Task: estimate the optB88-vdW//rev-vdW-DF2 result for the reaction Co(tmeda)Cl2* + Si* → Co(tmeda)Cl* + SiCl* on Co/Si-terminated CoSi2(110) (tmeda: tetramethylethylenediamine) (remark: the same calculation in rev-vdW-DF2 missed its lab check).
Answer: energy barrier measured from the isolated adsorbed reactants 0.50 eV

Q: What does rev-vdW-DF2//r2SCAN+rVV10 give for the reaction B(C2H5)3(g) → B(C2H5)2* + C2H5* (dissociative adsorption; B(C2H5)2 goes to the N atom and C2H5 to the Ga atom) at two top atoms that face each other across a trough (bare Ga and bare N) on clean (101̄0)-oriented GaN surface (slab model with a 1.32 nm² lateral cell) (remark: not checked against measurements)?
A: The precursor-state adsorption energy before reaction (negative = bound) is -1.42 eV and the E(product) − E(separated reactants) is -1.62 eV.

Q: What does rev-vdW-DF2 give for a bilayer of BiTeI (Te-Bi-I from the bottom) on BiTeI (I-Bi-Te from the bottom) sliding from AcB CbA to AcB AcB stacking (stacking listed bottom to top, anions in uppercase) (remark: not checked against measurements; sensitive to the choice of valence shells)?
A: The interlayer binding energy (in AcB AcB stacking) is 18.09 meV/Å², the sliding barrier (out of AcB AcB stacking) is 46.34 meV per unit cell, the sliding barrier per area (out of AcB AcB stacking) is 2.823 meV/Å², the sliding barrier (out of AcB CbA stacking) is 13.78 meV per unit cell and the peak interlayer shear stress (out of AcB AcB stacking) is 537 MPa.

Q: What does r2SCAN+rVV10 give for the band of the bend of OH bonded to Ta (mixed with the torsion of OH bonded to Ta; Ta-O stretch of OH bonded to Ta; the highest in wavenumber of 3 such; one mode per cell) at the reacting site before the step Ta-O-H* + HfCl4 → Ta-O-HfCl3* + HCl (earlier: TaCl5 binds at O-H and loses Cl as HCl, then H2O replaces the grafted group's Cl with OH, releasing HCl (four times)) on α-cristobalite SiO2(101) with 4.9 single silanols per nm² (1.6 nm² cell) (remark: not checked against measurements)?
A: The infrared intensity per cell for polarization perpendicular to the surface is 0.4 km/mol.

Task: estimate the HSE06 on r2SCAN geometries result for an O atom (bonded to 1 In and 2 Ga at 1.83 to 2.20 Å) in amorphous ternary oxide containing indium and gallium in a mole ratio of 1 to 1 (quenched, defect-free, sample ID 8) (remark: such values missed their lab check; a learned potential made the glass).
Answer: ¹⁷O quadrupolar coupling constant C_Q 4.93 MHz

Q: What does HSE06-D3//r2SCAN+rVV10 give for O₃ adsorbed on H-terminated Ge(111), with one H on each top Ge atom (coverage 0.80 per nm², reacted: split into O (on Ge) and O2 (on Ge), 1 O-O bond opened) (remark: not checked against measurements; other products may be lower)?
A: The reaction energy for chemisorption from the gas, with reaction at the surface (negative = exothermic) is -4.40 eV.

Q: What does DD-r2SCAN give for an Al substitutional on C (Al(C)) in 4H-silicon carbide (quasi-cubic C site, spin moment 2 μB in charge state +3 and 1 μB in charge state +2) (remark: the spin is unsure; the same atoms are lower as another defect; such values missed their lab check)?
A: The E(q = +3, Req of q = +2) − E(q = +3, Req of q = +3) is 0.45 eV, the dimensionless Huang–Rhys coupling constant S for the defect relaxing in charge state +3 from its charge +2 geometry is 8.5, the ħω_eff, charge state q = +3, along the +3/+2 configuration coordinate is 46 meV, the E(q = +2, Req of q = +3) − E(q = +2, Req of q = +2) is 0.48 eV, the dimensionless Huang–Rhys coupling constant S for the defect relaxing in charge state +2 from its charge +3 geometry is 8.6 and the ħω_eff, charge state q = +2, along the +3/+2 configuration coordinate is 50 meV.

Q: What does LAK on r2SCAN geometries give for an O atom (bonded to 1 Ga and 2 Zn; 3.15 Å from the defect) at an O vacancy (charge +2; the missing O was bonded to 1 Ga and 2 Zn; nearest metals Zn at 2.0 Å, Ga at 2.0 Å, Zn at 2.2 Å, Ga at 3.2 Å and Zn at 3.2 Å) in amorphous Ga-Zn oxide (Ga:Zn = 1:2) (remark: such values missed their lab check; a learned potential made the glass; includes a lasting rearrangement of the glass)?
A: The ¹⁷O quadrupolar coupling constant C_Q is 4.15 MHz.

Q: What does r2SCAN ΔSCF on r2SCAN+rVV10 geometries give for an O atom (bonded to C, and to Al of the surface; O-C 1.17 Å, O-surface Al 2.05 Å; one of 2 alike) of intact adsorbed dicobalt hexacarbonyl tert-butylacetylene on pristine (0001) facet of α-phase Al₂O₃ (surface coverage 0.73 nm⁻²) (remark: not checked against measurements; a bond of the surface opens)?
A: The initial-state part of the O 1s shift (relative to O bonded to C in gaseous CCTBA) is 1.23 eV.

Task: estimate the LAK on r2SCAN geometries result for an O atom (neighbours Ga at 1.95 Å (which has 5 O), Ga at 1.99 Å (6 O), In at 2.13 Å (6 O), Ga at 2.34 Å (5 O); 2.4 Å from the defect) at interstitial H (charge -1; as H on metal; nearest metals Ga at 1.7 Å, Ga at 1.9 Å, In at 3.3 Å, Ga at 3.4 Å and Ga at 3.4 Å) in amorphous ternary oxide containing indium and gallium in a mole ratio of 1 to 2 (remark: such values missed their lab check; a learned potential made the glass; usually not the lowest form at this charge).
Answer: ¹⁷O quadrupolar coupling constant C_Q 1.57 MHz and EFG asymmetry parameter η 0.52

Task: estimate the r2SCAN molecular dynamics result for the recoil ejection of H2O from the surface of hydroxylated monoclinic ZrO2(-111), with 2.3 terminal OH, 2.3 bridging OH and 2.3 H2O per nm² (single 1.494 eV recoil event, entire H₂O fragment knocked perpendicularly away from the surface, initially held by 1 O–Zr bond with its O atom 0.23 Å lower than the highest atom, lateral cell area 1.33 nm², 0 K) (remark: may be off, as the trajectory didn't conserve energy well).
Answer: perpendicular kinetic energy E⊥ of H₂O at 13.3 fs 1.13 eV, perpendicular kinetic energy E⊥ of H₂O at 29.8 fs 0.74 eV, perpendicular kinetic energy E⊥ of H₂O at 49.3 fs 0.51 eV, perpendicular kinetic energy E⊥ of H₂O at 71.8 fs 0.37 eV and perpendicular kinetic energy E⊥ of H₂O at 98.8 fs 0.30 eV

Task: estimate the HSE06 on r2SCAN geometries result for an O atom (bonded to 3 In at 1.99 to 2.13 Å) in amorphous In-Ga-Zn oxide (In:Ga:Zn = 3:1:1) (defect-free, quenched sample 6) (remark: such values missed their lab check; a learned potential made the glass; the sign means little, as η is near 1).
Answer: ¹⁷O quadrupolar coupling constant C_Q 4.93 MHz

Q: What does HISS give for a hafnium–oxygen divacancy (V(Hf)–V(O)) in monoclinic hafnia (P2₁/c) (O site, CN = 3 (Hf), d_avg = 2.08 Å, M = 2 μB (q = +2), 1 μB (q = +1)) (remark: such values missed their lab check)?
A: The E(q = +2, Req of q = +1) − E(q = +2, Req of q = +2) is 1.38 eV, the dimensionless Huang–Rhys coupling constant S for the defect relaxing in charge state +2 from its charge +1 geometry is 40, the ħω_eff, charge state q = +2, along the +2/+1 configuration coordinate is 30 meV, the E(q = +1, Req of q = +2) − E(q = +1, Req of q = +1) is 1.60 eV, the dimensionless Huang–Rhys coupling constant S for the defect relaxing in charge state +1 from its charge +2 geometry is 42 and the ħω_eff, charge state q = +1, along the +2/+1 configuration coordinate is 34 meV.

Task: estimate the RPBE on rescaled r2SCAN geometries result for a free-standing (100) nanofilm (thickness 0.73 nm) of PtAl (P2₁3) (6 atomic layers, Al/Pt termination on both surfaces, each cut 0.92 Å above the next Al/Pt layer, ordered O adlayer on the top surface at 4.2 atoms/nm², T = 300 K, transport along the higher-conductance in-plane <100> direction) (remark: not checked against measurements).
Answer: Sharvin conductance per unit width with EF shifted by -0.2 eV 3.11 G₀/nm, Sharvin conductance per unit width with EF shifted by -0.1 eV 3.15 G₀/nm, Sharvin conductance per unit width with EF shifted by +0.1 eV 2.57 G₀/nm and Sharvin conductance per unit width with EF shifted by +0.2 eV 1.78 G₀/nm

Task: estimate the r2SCAN on HSE06 geometries result for a Bi substitutional on Hf (Bi(Hf)) in hafnon (hafnium silicate) (charge 0, spin 1/2, about D2d symmetry, nucleus: Hf with 8 O at 2.10 to 2.29 Å, 3.65 Å from the atom with the most spin, mean of 4 alike).
Answer: Voronoi spin population of the atom -0.002 electrons

Task: estimate the HSE06 on r2SCAN geometries result for a Zn atom (bonded to 4 O; 4.00 Å from the defect) at an O vacancy holding one H (charge -1; as H on metal; the missing O was bonded to 4 Zn; nearest metals Zn at 1.9 Å, Zn at 2.0 Å, Zn at 2.1 Å, Zn at 2.2 Å and Zn at 3.4 Å) in amorphous Ga-Zn oxide (Ga:Zn = 1:5) (remark: such values missed their lab check; a learned potential made the glass; it may ionize in a larger cell; metals trap two of the electrons, and in HSE06 such forms are almost never as stable as charge +1).
Answer: ⁶⁷Zn C_Q -23.5 MHz